Computed values

formula; space group; method; result
PdMg4La; Pmma; r²SCAN; "clean-limit λ_L (r2SCAN, SOC-corrected where applicable) 73 nm; intrinsic coherence length ξ_0 (r²SCAN, SOC-corrected where applicable) 577 nm; r2SCAN λ⟨ω²⟩ with spin-orbit correction where applied 117 meV²; α²F-weighted log-average phonon energy from r2SCAN, including any correction for SOC 11.4 meV; pair-breaking current density in the absence of defects 3 MA/cm²"
Pd5Ca; P6/mmm; r²SCAN; "clean-limit λ_L (r2SCAN, SOC-corrected where applicable) 47 nm; intrinsic coherence length ξ_0 (r²SCAN, SOC-corrected where applicable) 1228 nm; r2SCAN λ⟨ω²⟩ with spin-orbit correction where applied 74 meV²; α²F-weighted log-average phonon energy from r2SCAN, including any correction for SOC 10.3 meV"
In2ScS4; Cmmm; r²SCAN; "clean-limit λ_L (r2SCAN, SOC-corrected where applicable) 60 nm; intrinsic coherence length ξ_0 (r²SCAN, SOC-corrected where applicable) 7775 nm; r2SCAN λ⟨ω²⟩ with spin-orbit correction where applied 193 meV²; α²F-weighted log-average phonon energy from r2SCAN, including any correction for SOC 20.7 meV"
Ca2ScO3; Immm; r²SCAN; "clean-limit λ_L (r2SCAN, SOC-corrected where applicable) 54 nm; intrinsic coherence length ξ_0 (r²SCAN, SOC-corrected where applicable) 2692 nm; r2SCAN λ⟨ω²⟩ with spin-orbit correction where applied 515 meV²; α²F-weighted log-average phonon energy from r2SCAN, including any correction for SOC 35.4 meV"
Nb3Se2; I4/mmm; r²SCAN; "clean-limit λ_L (r2SCAN, SOC-corrected where applicable) 57 nm; intrinsic coherence length ξ_0 (r²SCAN, SOC-corrected where applicable) 1806 nm; r2SCAN λ⟨ω²⟩ with spin-orbit correction where applied 156 meV²; α²F-weighted log-average phonon energy from r2SCAN, including any correction for SOC 17.3 meV"